Simulation summary

## solid Ir(C10H16)(C5Me5) (C10H16 has SMILES CC1=C(C)C(C)C(C)=C1C), molecular crystal, space group Pbca, 8 formula units per primitive cell, hypothetical packing copied from the Rh analogue
rev-vdW-DF2 results
Ir-C bond length (avg.): 2.195 Å
closest approach of hydrogen atoms in different molecules: 2.17 Å
min. intermol. C-H dist.: 2.79 Å
closest approach of carbon atoms in different molecules: 3.67 Å